| compound | case | functional | remark | interatomic distance from the attacked Al center to the leaving-group N [Å] | Al–H attack distance (target atom to the attacking atom of the molecule) [Å] | interatomic distance between the reacting molecule's attacking H and the migrating H [Å] | leaving N–transferred H separation [Å] |
|---|---|---|---|---|---|---|---|
| amorphous-phase Al$_3$O$_3$N | reaction Al-N + H2 → Al-H + H-N of one molecule with one Al-N bond, at one 1.89 Å bond picked as typical, with the attacked Al bonded to 1 O and 3 N, and the leaving N to 4 Al at angles of 82°, 88° and 114° to the bond, with the molecule beside it, before it reacts | r²SCAN+rVV10 | a learned potential made the glass | 1.93 | 2.01 | 0.74 | 2.03 |